Calculated properties

crystal	space group	system	theory	calculated band gap E$_g$ [eV]
Ni2CuAl2	R3m	-	DFT-PBEsol	0.00
W$_2$Ti$_2$CN	I-4m2	-	optPBE-vdW	0.00
RhScSi$_3$(100) surface	Cmmm	slab thickness = 3.9 Å	HSE12s	0.00
PtCo$_2$Ir(100) surface	P4/nmm	slab thickness = 5.6 Å	PBEsol+DMFT	0.00